First-principles data

ordered BaAl0.5Ga0.5SnH [P3m1], ε_[0001] = +0.75%, uniaxial by DFT (r2SCAN) → orientationally averaged effective hole mass (harmonic average) 0.126 m₀, strain-induced change in total energy 0.164 meV/atom, uniaxial stress (tension positive) 0.385 GPa
C10H12N2 [P2_1/c] by rVV10 → orientationally averaged effective hole mass (harmonic average) 2.315 m₀